Relaxed structures from a DFT study of RuCp2 adsorbed on Si0.5Ge0.5(100)-(2×1), with one H on each dimer atom

They can include metastable forms and reference structures, such as a clean host or a free molecule. Learned potentials proposed many of the starting structures, and made any amorphous part.

A slab (C10Ge28H34RuSi28), relaxed in r2SCAN+rVV10 with the first 32 atoms held:
101
Lattice="11.0667 0 0 0 11.0667 0 0 0 32" pbc="T T F"
H 3.598 0.842 5.015
H 9.121 0.841 5.006
H 4.704 1.916 5.021
H 10.257 1.954 5.036
H 0.807 3.582 5.037
H 6.372 3.599 5.017
H 1.93 4.685 5.029
H 7.483 4.721 5.046
H 9.133 6.326 5.044
H 3.584 6.371 5
H 4.724 7.489 5.036
H 10.237 7.505 5.044
H 0.831 9.102 5.049
H 6.342 9.119 5.042
H 1.928 10.234 5.017
H 7.467 10.225 5.018
Ge 2.767 0 5.959
Ge 8.3 0 5.959
Si 0 2.767 5.959
Ge 5.533 2.767 5.959
Ge 2.767 5.533 5.959
Si 8.3 5.533 5.959
Si 0 8.3 5.959
Si 5.533 8.3 5.959
Si 1.383 1.383 7.343
Ge 6.917 1.383 7.343
Si 4.15 4.15 7.343
Ge 9.683 4.15 7.343
Si 1.383 6.917 7.343
Si 6.917 6.917 7.343
Ge 4.15 9.683 7.343
Ge 9.683 9.683 7.343
Si 2.725 2.807 8.675
Si 0.05 5.513 8.703
Ge 5.533 5.533 8.721
Ge 2.752 8.278 8.741
Si 8.259 8.304 8.689
Si 5.551 11.047 8.714
Ge 11.063 0.045 8.761
Ge 8.332 2.739 8.786
Ge 4.121 1.385 9.983
Ge 9.666 6.9 9.987
Si 1.366 4.128 10.134
Si 6.933 4.16 10.058
Si 1.394 9.701 10.056
Si 9.713 1.396 10.231
Ge 4.162 6.92 10.22
Ge 6.909 9.669 10.171
Si 2.771 11.058 11.349
Ge 5.538 2.772 11.367
Si 8.278 5.541 11.352
Ge 11.053 8.324 11.367
Si 0.034 2.763 11.577
Ge 2.727 5.493 11.614
Si 5.538 8.307 11.636
Ge 8.342 11.058 11.646
Si 1.459 1.286 12.812
Ge 9.627 4.234 12.846
Si 6.989 6.838 12.835
Si 4.085 9.779 12.83
Ge 6.828 1.439 12.945
Ge 4.224 4.077 12.943
Ge 1.286 6.985 12.932
Si 9.784 9.604 12.923
Si 4.986 0.46 14.113
Ge 3.252 2.18 14.14
Si 6.061 5.082 14.107
Si 10.518 6.043 14.13
Ge 8.79 7.774 14.123
Ge 2.275 8.879 14.118
Si 0.519 10.596 14.072
Ge 7.771 3.332 14.164
H 5.32 0.046 15.506
H 5.718 5.499 15.499
H 10.853 5.637 15.527
H 8.535 10.844 15.481
H 0.194 11.013 15.467
H 2.82 2.52 15.576
H 8.174 3.009 15.61
H 8.366 8.133 15.554
H 2.685 8.543 15.562
H 0.014 8.28 16.244
C 8.412 11.007 16.542
H 9.915 1.541 16.986
H 6.785 9.567 17.088
C 9.142 0.876 17.338
C 10.922 8.47 17.295
C 7.484 10.331 17.392
H 1.347 10.079 17.742
H 9.299 7.022 17.828
C 9.98 7.801 18.134
C 0.564 9.421 18.089
Ru 9.511 9.931 18.088
C 8.662 0.78 18.681
C 7.639 10.85 18.714
C 0.06 9.341 19.423
H 9.012 1.358 19.521
C 10.107 8.341 19.451
H 7.08 10.544 19.585
H 9.534 8.043 20.315
H 0.392 9.932 20.262
